First-principles data

Within r²SCAN, the Sr-Ag-Au-Bi compound Sr4AgAu3Bi4 (Cm) is found to have a mean distance from Au to its 3 nearest neighbours of 2.818 Å and a mean distance from Ag to its 3 nearest neighbours of 2.808 Å.